{"formula": "otherwise clean Si0.5Ge0.5(001)-(2×1) coherently strained to Si (−2.0% strain)", "case": "reaction GeH2* → GeH* + H* (decomposition of an adsorbed fragment; the group's H moves to a surface Si atom that is two bonds from its site) bridging the two atoms of one dimer (Si and Si), 2.36 nm² slab cell", "xc": "r²SCAN+rVV10", "remark": "one random arrangement of the alloy; the path was followed in a higher electronic state", "ΔE_ZPE of the reaction [eV]": -0.01}